PBEsol predicts that HfGeO4 (Cmmm, #65) (strained +3.6% in shear between [001] and [100]) has a strain energy of 7.306 meV per atom and a stress in shear of 5.845 GPa.

MACE-MPA-0 (machine-learned potential) predicts that FePd6Au (P4/mmm, #123) (biaxially strained by +0.5% in the (110) plane) has a strain energy of 0.647 meV per atom and a ⟨σ∥⟩ (tension positive) of 1.341 GPa.

LDA predicts that Pb3SnO4 (Pm, #6) (biaxially strained by +1% in the (001) plane) has a strain energy of 1.328 meV per atom and a ⟨σ∥⟩ (tension positive) of 1.202 GPa.

EAM (force field) predicts that TiAl2 (Cmmm) (+1.5% biaxial strain in the (001) plane) has a strain energy of 1.488 meV per atom and a ⟨σ∥⟩ (tension positive) of 0.873 GPa.

PBEsol predicts that KCdSb (P4/nmm, #129) (-3% (001) biaxial strain, out-of-plane dimension fixed) has a strain energy of 13.52 meV per atom and a ⟨σ∥⟩ (tension positive) of -2.267 GPa.

PBEsol gives w-BN (P63mc) (+1.12% shear strain between [1-100] and [11-20]) a strain energy of 0.937 meV per atom and a stress in shear of 4.533 GPa.

PET-MAD-S 1.6 (machine-learned potential) predicts that HfZr3O8 (I-42m, #121) (biaxially strained by +0.75% in the (001) plane) has a strain energy of 2.237 meV per atom and a ⟨σ∥⟩ (tension positive) of 4.199 GPa.

PET-OMAD-S+D3(BJ) (machine-learned potential) gives BaCd2P2 (P-3m1, #164) (biaxially strained by +1% in the (11-20) plane) a strain energy of 1.698 meV per atom and a ⟨σ∥⟩ (tension positive) of 1.137 GPa.

PET-OMat-S (machine-learned potential) predicts that LaAlTa2S8 (Cm, #8) (biaxially strained by -1% in the (001) plane) has a strain energy of 1.495 meV per atom and a ⟨σ∥⟩ (tension positive) of -0.994 GPa.

PET-OMAD-S (machine-learned potential) gives an atomically thin sheet of GeSe (uniaxial ε = +2.4% along the shortest lattice translation) a strain energy of 1.899 meV per atom and an in-plane uniaxial stress (+ tensile, − compressive) of 0.638 N/m.

SevenNet-l3i5+D3(BJ) (machine-learned potential) predicts that HfTiO4 (P21/c, #14) (strained +2.25% in shear between [001] and [010]) has a strain energy of 3.248 meV per atom and a stress in shear of 4.016 GPa.

PET-MAD-S 1.6 (machine-learned potential) predicts that Hf2SiN4 (Fd-3m, #227) (biaxially strained by +1% in the (111) plane) has a strain energy of 3.981 meV per atom and a ⟨σ∥⟩ (tension positive) of 5.507 GPa.

PET-OMat-S (machine-learned potential) gives MnCo (Pm-3m, #221) (biaxially strained by +1.5% in the (111) plane) a strain energy of 5.631 meV per atom and a ⟨σ∥⟩ (tension positive) of 5.149 GPa.

SevenNet-l3i5 (machine-learned potential) gives Hg2Zn4Se3Te3 (P3m1, #156) (strained +4.5% in shear between [11-20] and [0001]) a strain energy of 2.469 meV per atom and a stress in shear of 0.605 GPa.

PBE predicts that Al5PAs3Sb (Imm2, #44) (+2.4% (001) biaxial strain, out-of-plane dimension fixed) has a strain energy of 12.16 meV per atom and a ⟨σ∥⟩ (tension positive) of 3.231 GPa.

SevenNet-l3i5 (machine-learned potential) predicts that InAlPAs (Pmm2, #25) (biaxially strained by -1.5% in the (001) plane) has a strain energy of 3.368 meV per atom and a ⟨σ∥⟩ (tension positive) of -1.451 GPa.

r2SCAN predicts that Ga2AlAsSb2 (P3m1) (+1% biaxial strain in the (0001) plane) has a strain energy of 2.151 meV per atom and a ⟨σ∥⟩ (tension positive) of 1.253 GPa.

PET-OMat-S (machine-learned potential) predicts that Ti3HfCP3 (R3m, #160) (-4.5% uniaxial deformation along [0001], cell otherwise fixed) has a strain energy of 23.57 meV per atom and a σ (uniaxial, tension positive) of -11.54 GPa.

PET-MAD-S 1.6 (machine-learned potential) gives Ti5C2N3 (I4/mmm, #139) (biaxially strained by +0.5% in the (110) plane) a strain energy of 0.900 meV per atom and a ⟨σ∥⟩ (tension positive) of 2.926 GPa.

PET-OMat-S (machine-learned potential) gives Ba2SnTiO6 (P4/mmm, #123) (uniaxial strain ε = +3% along [100]) a strain energy of 7.480 meV per atom and a σ (uniaxial, tension positive) of 5.543 GPa.

PBE predicts that Ba2Sr2MoRuO8 (Amm2, #38) (biaxially strained by +1% in the (001) plane) has a strain energy of 2.529 meV per atom and a ⟨σ∥⟩ (tension positive) of 2.653 GPa.

Stillinger-Weber (force field) gives HgZn7SeTe7 (Pm, #6) (+2% uniaxial deformation along [001], cell otherwise fixed) a strain energy of 3.241 meV per atom and a σ (uniaxial, tension positive) of 1.831 GPa.

SevenNet-l3i5+D3(BJ) (machine-learned potential) predicts that Cd5HgZn2Se8 (P3m1, #156) (uniaxial strain ε = -2% along [0001]) has a strain energy of 1.936 meV per atom and a σ (uniaxial, tension positive) of -1.115 GPa.

PET-OMat-S (machine-learned potential) gives Al4GeSiS10 (Pmn21) (+0.8% biaxial strain in the (001) plane) a strain energy of 0.900 meV per atom and a ⟨σ∥⟩ (tension positive) of 0.820 GPa.

PBEsol gives SiGe (P3m1, #156) (biaxially strained by -1% in the (10-10) plane) a strain energy of 2.497 meV per atom and a ⟨σ∥⟩ (tension positive) of -1.853 GPa.

PBEsol predicts that epsilon-Ag3Sn (biaxially strained by +2.4% in the (001) plane) (remark: doubtful) has a strain energy of 7.650 meV per atom.

GFN1-xTB (tight binding) gives Sn7C (P-43m, #215) (-4.5% (001) biaxial strain, out-of-plane dimension fixed) a strain energy of 48.20 meV per atom and a ⟨σ∥⟩ (tension positive) of -6.752 GPa.

PBEsol predicts that wurtzite CdSe (biaxially strained by -0.75% in the (0001) plane) has a strain energy of 0.951 meV per atom and a ⟨σ∥⟩ (tension positive) of -0.642 GPa.

MACE-MPA-0+D3(BJ) (machine-learned potential) predicts that Hf3TiO8 (C222, #21) (+2% (001) biaxial strain, out-of-plane dimension fixed) has a strain energy of 11.76 meV per atom and a ⟨σ∥⟩ (tension positive) of 6.777 GPa.

MACE-MPA-0 (machine-learned potential) gives In3AlSb3As (Pm, #6) (uniaxial strain ε = +1.2% along [010]) a strain energy of 0.739 meV per atom and a σ (uniaxial, tension positive) of 0.604 GPa.

PET-OMat-S (machine-learned potential) gives PdAuBi8 (C222) (-3% biaxial strain in the (100) plane, other dimensions held) a strain energy of 21.57 meV per atom and a ⟨σ∥⟩ (tension positive) of -4.319 GPa.

EAM (force field) gives Fe4CoPtNi4 (Pm) (+3% biaxial strain in the (001) plane) a strain energy of 18.14 meV per atom and a ⟨σ∥⟩ (tension positive) of 7.759 GPa.